DFT results

Q: What does SevenNet-l3i5 (machine-learned potential) give for Ta4WRu3 (I4/mmm, #139)?
A: The Voigt–Reuss–Hill shear modulus is 34.40 GPa, the VRH-averaged elastic modulus E is 98.39 GPa, the C11 is 300.1 GPa, the C12 is 171.8 GPa, the C13 is 223.9 GPa and the C33 is 269.5 GPa.

Q: What does HISS give for KICl (Cm, #8)?
A: The calculated smallest direct gap is 3.474 eV, the Voigt–Reuss–Hill shear modulus is 2.65 GPa, the VRH-averaged elastic modulus E is 7.19 GPa, the νH is 0.358, the polycrystalline longitudinal sound velocity is 2.127 km/s and the polycrystalline shear wave velocity is 0.999 km/s.

Task: estimate the DFT-PBEsol result for orthorhombic vanadium(V) oxide (Pmmn, #59).
Answer: softest optical mode frequency at q = 0 (negative if unstable) 63.02 cm-1, mean electronic dielectric constant ε∞ 5.456 and long-wavelength refractive index n∞ averaged over polarisation directions 2.336
When it is measured, the electronic permittivity is 4 and the refractive index is 2.42.

Task: estimate the MACE-MPA-0 (machine-learned potential) result for EuMnCoP2 (I-4m2).
Answer: average volume per atom 15.1 Å^3/atom